First-principles data

formula & symmetry & method & mean distance from Sr to its 16 nearest neighbours [Å] \\
\hline
orthorhombic EuGe$_{4}$Ir$_{4}$Sr & Cmmm & DFT (PBEsol) & 3.291 \\
monoclinic ordered SrZn$_{0.5}$Cd$_{1.5}$AlSi & C2 & r2SCAN meta-GGA & 3.487 \\
orthorhombic ordered Ba$_{0.5}$Sr$_{0.5}$Mg$_{2}$Cu$_{2}$ & Cmmm & r2SCAN meta-GGA & 3.512 \\